Computed values

Within DFT-r2SCAN, Co3BSn (Pm-3m) is found to have a cell parameter a of 3.831 Å, a density of 9.048 g/cc, a mean nearest-neighbor separation of 2.074 Å and a B–neighbour distance averaged over the 6 closest atoms of 1.915 Å.